Simulation summary

- W<sub>2</sub>GaC [R-3m, rhombohedral]: MS2 electronic DOS in a window of about ±0.2 eV centered on the Fermi energy 0.788 states/eV per atom, mean Fermi velocity ⟨v<sub>F</sub>⟩ 3.609 10⁵ m/s
- NiZn<sub>7</sub> [Fm-3m, cubic], -3.6% biaxial strain in the (111) plane: DFT (LDA) electronic DOS in a window of about ±0.2 eV centered on the Fermi energy 0.294 states/eV per atom
- rock-salt ZnS [Fm-3m]: DFT (LDA) electronic DOS in a window of about ±0.2 eV centered on the Fermi energy 0.251 states/eV per atom, mean Fermi velocity ⟨v<sub>F</sub>⟩ 3.922 10⁵ m/s
- BaPdSb2 [Cmcm]: vdW-DF-cx (remark: doubtful) electronic DOS in a window of about ±0.2 eV centered on the Fermi energy 0.321 states/eV per atom